DFT results

| crystal | space group | system | functional | atomic volume [Å3/atom] |
|---|---|---|---|---|
| ordered CdSe0.5Te0.5 | R3m | - | DFT (r2SCAN) | 32.0 |
| Ge2 La1 Mn2 | I4/mmm | - | MACE-MPA-0 (machine-learned potential) | 18.7 |
| Nb1 O6 Sr2 Ti1 | P4/mmm | +2.4% uniaxial strain along [110] | DFT (PBEsol) | 12.5 |
| AgCuAl2 | R3m | - | EAM (force field) | 15.7 |
| C1 Hf1 N4 Ti4 | R3m | -1.5% biaxial strain in the (0001) plane | GFN1-xTB (tight binding) | 9.4 |
| Pb3Se2Te | C2/m | +2% biaxial strain in the (001) plane | DFT-LDA | 29.8 |
| O3 Sc1 Y1 | R-3c | - | DFT (PBE) | 12.7 |
| ordered In0.25Ga0.5Al0.25Sb | R3m | - | MACE-MPA-0 (machine-learned potential) | 31.3 |